| Compound | System | Functional | Remark | Result |
|---|---|---|---|---|
| amorphous ternary oxide containing indium and zinc in a mole ratio of 1 to 3 | In atom (bonded to 5 O; 2.71 Å from the defect) at an O vacancy holding one H (charge +1; as H on metal; the missing O was bonded to 2 In and 1 Zn; nearest metals Zn at 1.8 Å, In at 2.1 Å, Zn at 2.7 Å, In at 2.7 Å and Zn at 2.9 Å) | LAK on r2SCAN geometries | such values missed their lab check, which had only other elements; a learned potential made the glass; includes a lasting rearrangement of the glass | C_Q(¹¹⁵In) 211 MHz |
| bilayer of H-WSTe (S-W-Te from the bottom) on WSe2 sliding from AbA BcB to AbA CaC stacking | registry given bottom first, anions in caps, strained to a shared lattice constant a | r2SCAN+rVV10 | not checked against measurements | in-plane lattice parameter a 3.326 Å; in-plane biaxial strain of the WSe2 layer 0.68 %; biaxial strain of the H-WSTe (S-W-Te from the bottom) layer -0.72 %; magnitude of the electrostatic potential step across a lone H-WSTe layer on this lattice 1.475 V; electrostatic potential step change (top − bottom, in vacuum) 128.0 mV; switchable 2D polarization (half the absolute change in out-of-plane dipole moment per unit area) 0.567 pC/m |